| compound | case | method | remark | spin-up areal resistance [fΩ m²] | specific resistance of the spin-down channel [fΩ m²] |
|---|---|---|---|---|---|
| RuAl (CsCl-type) Σ9[1-10](221) STGB with Co on Ru sites | solute coverage 1.25 atoms/nm² | r2SCAN + Landauer transport | this method missed its lab check on pure metals' clean boundaries; what a magnetic solute adds depends strongly on the functional; may not be converged | 2.16 | 2.05 |
| Co at the Σ17 (410)[001] symmetric tilt grain boundary in fcc Cu | substituting for Cu, 1.26 solute atoms per nm² | r2SCAN + Landauer transport | this method missed its lab check on pure metals' clean boundaries; the functionals differ widely on the added resistance; what a magnetic solute adds depends strongly on the functional; may not be converged | 0.257 | 0.284 |
| (21-31) twin boundary in hcp ruthenium containing manganese impurities | taking the place of ruthenium atoms, 1.07 solute atoms per square nanometre | r2SCAN + Landauer transport | this method missed its lab check on pure metals' clean boundaries; what a magnetic solute adds depends strongly on the functional; may not be converged | 1.57 | 1.64 |
| Mn substituting for Si at the Σ9 (221)[1-10] symmetric tilt grain boundary of fluorite CoSi2 | solute coverage 2.36 atoms/nm² | LDA + Landauer transport | the same calculation in r2SCAN missed its lab check on pure metals' clean boundaries; what a magnetic solute adds depends strongly on the functional; may not be converged | 5.16 | 5.48 |